Computed values

Crystal  System  Theory  Remark  H-Cl distance at the transition state (a bond that the reaction forms) [Å]  O-H distance at the transition state (a bond that the reaction breaks) [Å]  W-Cl distance at the transition state (a bond that the reaction breaks) [Å]  Lower bound on the transition state's imaginary frequency [cm-1]
a-SiO₂ with 4.1 OH/nm²  reaction O-H* + O-WCl4* → (O)2WCl3* + HCl (later ligand exchange; following O-H* + WCl5 → O-WCl4* + HCl; the grafted W is bonded to one O and one OH of the surface), periodic surface cell, 1.45 nm²  r2SCAN+rVV10  one patch of a glass that a learned potential made  1.48  1.32  2.62  216